Computed values

| crystal | space group | system | functional | remark | result |
|---|---|---|---|---|---|
| Hf2ZnIn | - | (110) film, about 8 Å thick, with Mg for the outermost In | LDA | - | electronic density of states near the Fermi level (within about 0.2 eV) 0.993 states/eV per atom |
| CaSeO4 | I41/a | neutral Se vacancy, 24-atom cell | r²SCAN | - | total spin magnetic moment of the cell 2 μ_B; largest local magnetic moment (spin contribution) 0.494 μ_B |
| Y2NiIn | - | (110) film, about 7 Å thick (on the ordered crystal's own axes), with Ga for the outermost In | GGA-PBEsol | - | E_vac − E_F 3.27 eV |
| Ta2WMoS8 | P3m1 | Y substituting for Ta (site 1 of 2), 1 in 6 | rVV10 | - | electronic density of states near the Fermi level (within about 0.4 eV) 0.301 states/eV per atom |
| intermetallic CoPtNi3Al3 | P4mm | - | GGA-PBEsol | - | electronic density of states near the Fermi level (within about 0.2 eV) 0.595 states/eV per atom; Voigt–Reuss–Hill shear modulus 72.60 GPa; VRH-averaged elastic modulus E 194.1 GPa; elastic stiffness coefficient c11 246.5 GPa; elastic stiffness coefficient c12 162.1 GPa; elastic stiffness coefficient c13 186.1 GPa |
| (110) intermetallic BaSr4Ca surface | P4/mmm | 10.0 Å thick film | GGA-PBEsol | doubtful: the cells may differ in a second way, such as a distortion that only some of them made, so their differences needn't come from the stated change | surface formation energy 0.41 J/m^2 |
| (100) CaBa2B2S6 surface | C2/m | 9.9 Å thick film | r²SCAN | - | IP 4.43 eV |
| intermetallic Pd2Ni2Zn3 | R-3m | - | GGA-PBEsol | - | bulk elastic modulus 173 GPa |
| intermetallic Sc3Pt2Au | P4/mmm | substitutional Pd impurity at the Pt site (Pd_{Pt}), 1-in-8 replacement | r²SCAN | - | electronic density of states near the Fermi level (within about 0.4 eV) 0.596 states/eV per atom |
| (110) intermetallic Y4RuNi3 surface | P4/mmm | 9.5 Å thick film | r²SCAN+rVV10 | - | electronic density of states near the Fermi level (within about 0.2 eV) 0.684 states/eV per atom |
| intermetallic Sr2NiCu | - | slab model of the (10-10) surface, roughly 7 angstroms thick, using the ordered phase's crystallographic axes, outermost copper atoms replaced by cobalt | HSE | - | magnetic moment 0.25 μ_B/atom |
| CoIn2 | I4/mcm | (101) surface, 4.2 Å film | LDA | doubtful: it includes the strain energy of another functional's geometry | surface formation energy 1.08 J/m^2 |